HSE06 hybrid DFT predicts that the point defect Na_In in zinc-blende indium(III) phosphide in F-43m (charge -1, spin 1/2, about C3v symmetry, nucleus: Na with 4 P at 2.66 to 2.79 Å, part of the defect, 2.79 Å from the atom with the most spin) (remark: the isotropic part lacks core polarization) has an isotropic ²³Na HFCC of 1.81 MHz and a ²³Na axial hyperfine parameter b (with A∥ = a + 2b) of 6.88 MHz.